Simulation summary

When monoclinic Sc$_{6}$SbS$_{5}$ [C2/m, monoclinic] is calculated with r2SCAN+rVV10, the crystal density is 4.07 g cm⁻³, the E$_{compound}$ − E$_{competing}$ phases is 64 meV per atom, the cohesive energy is 5.55 eV per atom and the density of states at the Fermi level is 0.47 per eV per atom.

When orthorhombic Pr$_{2}$NBr$_{2}$Cl [Ibam, orthorhombic] is calculated with r2SCAN+rVV10, the crystal density is 5.40 g cm⁻³ and the E$_{compound}$ − E$_{competing}$ phases is -25 meV per atom.

When LiSbSe2 [I41/amd] is calculated with r2SCAN+rVV10, the crystal density is 5.24 g cm⁻³, the E$_{compound}$ − E$_{competing}$ phases is 2 meV per atom, the cohesive energy is 3.17 eV per atom and the density of states at the Fermi level is 0.03 per eV per atom.

We ran r2SCAN meta-GGA on hexagonal La$_{3}$Hg [P6$_{3}$/mmc, hexagonal] and found that its crystal density is 8.09 g cm⁻³, its E$_{compound}$ − E$_{competing}$ phases is 68 meV per atom, its cohesive energy is 3.32 eV per atom and its density of states at the Fermi level is 1.19 per eV per atom.